formula	system	method	remark	lower limit of log10 of the uptake rate on TiN(100) over that on SiO2 at 150 °C	lower limit of log10 of the uptake rate on TiN(100) over that on SiO2 at 250 °C	lower limit of log10 of the uptake rate on TiN(100) over that on SiO2 at 350 °C	upper limit of log10 of the uptake rate on TiN(100) over that on SiO2 at 150 °C	upper limit of log10 of the uptake rate on TiN(100) over that on SiO2 at 250 °C	upper limit of log10 of the uptake rate on TiN(100) over that on SiO2 at 350 °C
bare TiN(100) versus amorphous SiO2 with 4.1 OH per nm²	initial uptake of RuO4 after the inhibitor pyrrole (100 Pa; a full layer wherever it stays), precursor at 10 Pa	transition-state theory on rev-vdW-DF2//r²SCAN+rVV10 (no better than guessing on published processes)	this method missed its lab check on sticking probabilities; first steps on ideal surfaces, not a film's selectivity; one patch of a glass that a learned potential made; the limits are for a further step that takes 1 s or no time; the slab has a lower form; this approach missed its lab check on selectivity; uptake on SiO2 is rough; uptake on TiN(100) may be too high	12.2	10.7	9.6	24.7	23.1	21.9